Simulation summary

SiCl3F adsorbed on Si-terminated C54-TiSi2(111); rev-vdW-DF2; intramolecular F–Si bond length of the adsorbed species 1.59 Å; intramolecular Si–Cl bond length of the adsorbed species 2.03 Å
SiCl3F* on Si-terminated CoSi2(111); rev-vdW-DF2; intramolecular F–Si bond length of the adsorbed species 1.59 Å; intramolecular Si–Cl bond length of the adsorbed species 2.03 Å
Si-terminated MoSi2(10-11) slab (hexagonal bulk structure) with SiF2I2 adsorbed; rev-vdW-DF2; intramolecular F–Si bond length of the adsorbed species 1.59 Å; largest Si-I bond length inside the adsorbate 2.43 Å